First-principles data

[revM11] AsNO (I2₁2₁2₁), fixed PNO cell: calculated band gap = 9.83 eV
[MACE-MPA-0 (machine-learned potential)] cadmium cobalt oxide (CdCo₂O₃) (P3m1) (remark: not the ground state): lowest zone-centre optic mode frequency (negative when imaginary) = 50.40 cm^-1